When monoclinic LaRhGe(0 0 1) (C2/m) (10.4-Å-thick slab) is calculated with r2SCAN+SOC, the surface energy is 0.9 J/m². We ran DFT-PBEsol on rhombohedral Sc2IrNi3 (R-3m) and found that its energy of formation is -0.6 eV per atom. When orthorhombic TiTaAl4(0 1 0) (Cmcm) (6.1-Å-thick slab) is calculated with r2SCAN+SOC, the work function is 4.3 eV. We ran BEEF-vdW on a neutral native H interstitial (H_i) in tetragonal FrNaH2 (P4/nmm) (32 atoms/cell) (remark: doubtful: the cell's symmetry or starting geometry may have kept it from a lower structure) and found that its net spin moment of the cell is 1 μB. When tetragonal ordered Ta0.2Nb0.8Ru(1 0 1) (P4/m) (11.2-Å-thick slab) is calculated with HISS, the density of states within about 0.2 eV of the Fermi level is 0.422 states/eV per atom. When the (11-20) surface of TiTa2Ru4Al (R-3m) (10.9 Å film) is calculated with DFT-PBEsol, the surface energy is 2.7 J/m². When a neutral Ni monovacancy (V_Ni) (site 2 of 2) in tetragonal Sc5PdNi4 (P4/mmm) (40 atoms/cell) is calculated with r2SCAN+rVV10, the density of states within about 0.4 eV of the Fermi level is 0.662 states/eV per atom. When the (010) surface of MgHgZnS3 (Imm2) (4.0 Å film) is calculated with SG4 (remark: doubtful: it includes the strain energy of another functional's geometry), the surface energy is 0.3 J/m². When Ir replacing Pt (Ir_Pt) in MoPt2-type WPt2 (1 out of 18) is calculated with r2SCAN-L (remark: doubtful: it includes the strain energy of another functional's geometry), the substitution energy is 0.0 eV. We ran hybrid DFT (HSE06) on Sn2Ge3SiN8 (R3m) and found that its calculated widest gap near the Fermi level is 2.843 eV and its calculated gap between filled and empty levels is 2.843 eV. We ran hybrid DFT (HSE06) on a neutral O interstitial in IrGaO4 (I41md) (24-atom cell, from the pure elements) (remark: doubtful: it includes the strain energy of another functional's geometry) and found that its defect formation energy is 3.6 eV. We ran r2SCAN+SOC on Ag substituting for Pd in Sc4PdNi3 (R-3m) (1 in 4) (remark: doubtful: it includes the strain energy of another functional's geometry) and found that its substitution energy is 1.4 eV. When neutral interstitial H (H_i) in monoclinic AgCu4Zn8 (C2/m) (26-atom supercell, referenced to the pure elements) is calculated with DFT-PBEsol, the defect formation energy is 0.7 eV. When Hf2CuAs4 (P-4m2) is calculated with DFT (r2SCAN), the lattice constant a is 3.742 Å and the lattice constant c is 9.116 Å. We ran DFT (r2SCAN) on a neutral Sn vacancy in Sn2Ge3 (I41) (30-atom cell) and found that its density of states within about 0.4 eV of the Fermi level is 0.238 states/eV per atom. We ran hybrid DFT (HSE06) on a neutral native O interstitial (O_i) in triclinic HFeO2 (P1) (32-atom supercell, referenced to the pure elements) (remark: doubtful: it includes the strain energy of another functional's geometry) and found that its defect formation energy is 2.1 eV. We ran DFT (LDA) on rhombohedral ordered GeSe0.5Te0.5(11-20) (R3m) (6.1-Å-thick slab) and found that its ionization potential is 5.2 eV. When monoclinic RbCrSnSe4 (Pm) is calculated with TM, the largest spin moment on one atom is 2.961 μB. When a (100)-oriented film of Au2Cu8Si (about 13 Å thick, orientation given in the ordered crystal's axes, with platinum in place of the outermost gold) is calculated with DFT (r2SCAN) (remark: doubtful), the density of states within about 0.2 eV of the Fermi level is 0.281 states/eV per atom. We ran DFT (r2SCAN) on tetragonal ScTi4Rh5(1 1 0) (P4/mmm) (8.4-Å-thick slab) and found that its surface energy is 1.9 J/m². We ran DFT (r2SCAN) on Ru replacing Cr (Ru_Cr) in A15 Cr3Ir (1 out of 24) and found that its lattice constant a is 4.622 Å, its mean distance from the doped site to its 14 nearest neighbours is 2.695 Å and its change in volume per atom is 0.707 %. We ran DFT (LDA) on monoclinic Cr7Se8 (C2/m) and found that its density of states within about 0.4 eV of the Fermi level is 0.609 states/eV per atom, its spin polarisation near the Fermi level is 6.69 % and its largest spin moment on one atom is 3.248 μB. When a neutral S monovacancy (V_S) (site 1 of 2) in trigonal Zn3SSe2 (P3m1) (36 atoms/cell) is calculated with DFT (r2SCAN), the mean outward shift of the defect site's first shell of neighbours is -0.218 Å and the largest shift of a host atom is 0.719 Å. We ran HISS+SOC on a sheet of AlSiTe (R-3m) (2 layers) and found that its ionization potential is 5.3 eV. When neutral interstitial N (N_i) in hexagonal Ti6VSb2 (P-62m) (27-atom supercell, referenced to the pure elements) is calculated with hybrid DFT (HSE06) (remark: doubtful: it includes the strain energy of another functional's geometry), the defect formation energy is -3.1 eV. We ran PET-MAD-S 1.6 (machine-learned potential) on tetragonal ordered Cs0.5Rb0.5AuS2 (P4/m) and found that its transverse speed of sound in a polycrystal is 1.627 km/s and its elastic Debye temperature is 177.5 K. We ran DFT-PBEsol on orthorhombic Ga5N3S3 (Pmm2) and found that its energy of formation is -0.5 eV per atom. We ran r2SCAN+rVV10 on Pb replacing In (Pb_In) (site 2 of 5) in trigonal In5GaSe6 (P3m1) (1 out of 20) and found that its substitution energy is 1.5 eV. We ran r2SCAN+rVV10 on Hg replacing In (Hg_In) in rhombohedral Li2AgInCl6 (R3) (1 out of 4) and found that its net spin moment of the cell is 1 μB and its largest spin moment on one atom is 0.144 μB. We ran DFT-PBEsol on Pb substituting for Tl (site 2 of 2) in SrTl2SnCl6 (R3) (1 in 8) and found that its calculated widest gap near the Fermi level is 1.866 eV and its calculated gap between filled and empty levels is 0.536 eV. When Y5Se5S2 (C2/m) is calculated with mBEEF, the density of states within about 0.4 eV of the Fermi level is 0.171 states/eV per atom. We ran rVV10 on a neutral Cu-on-Hf antisite defect (Cu_Hf) in monoclinic Cu2HfSe3 (P21/m) (24-atom supercell, referenced to the pure elements) and found that its defect formation energy is 3.7 eV.